First-principles data

Crystal & Symmetry & Theory & Bulk modulus B$_{0}$ [GPa] \\
\hline
ZrNiSi & P4/nmm, tetragonal & MACE-MPA-0 (machine-learned potential) & 168 \\
LaY$_{4}$Cu & P4/mmm, tetragonal & GGA-PBEsol & 45 \\
Co2AlGa2 & P-3m1 & HSE & 157 \\
ordered Sc$_{0.25}$In$_{0.5}$Al$_{0.25}$N & R-3m, rhombohedral & PET-OMAD-S (machine-learned potential) & 200 \\
Sc$_{4}$InGeC$_{2}$ & P-6m2, hexagonal & GGA-PBEsol & 98 \\
Ti7Cr & Cmmm & SevenNet-0 (machine-learned potential) & 107 \\
LaCu2Zn3 & P6/mmm & GGA-PBEsol & 97 \\
LiCuSc$_{2}$Te$_{4}$ & I-42m, tetragonal & optB88-vdW & 36 \\